First-principles data

compound	space group	system	method	remark	result
Ga1 In1 N3 Sc1	Imm2	+1.2% biaxial strain in the (001) plane	PBEsol	without LO-TO splitting	maximum zone-center phonon frequency (no LO-TO splitting) 619 cm⁻¹
YSc2In2N5	Imm2	-0.8% biaxial strain in the (001) plane	HSE06	-	computed minimum direct band gap 2.317 eV
Fe1 Mn2 Ni1	P4/mmm	-2.25% biaxial strain in the (100) plane	rSCAN	-	net spin moment 2.6 Bohr magnetons per atom
Ca1 Mg1 O2	R-3m	-	PBEsol	-	V/N 11 Å3/atom
ordered SnS$_{1.5}$Se$_{0.5}$	-	2D form	AM05	doubtful	electron band mass 0.34 m_0
O4 Ta1 V1	Cmmm	-	PBE	doubtful: the average over energy may be far from the value at the Fermi level itself, and can even change the other way	electronic density of states near the Fermi level (within about 0.2 eV) 0.515 states/eV per atom
rock-salt zirconium mononitride	-	+0.75% biaxial strain in the (001) plane	PBE	-	frequency of the lowest Γ-point optical mode (negative values denote imaginary frequencies) 456.3 cm⁻¹
ordered Sc$_{0.25}$Ga$_{0.5}$Al$_{0.25}$N	P-42m	-	PET-MAD-S 1.6 (machine-learned potential)	-	compression modulus 179 GPa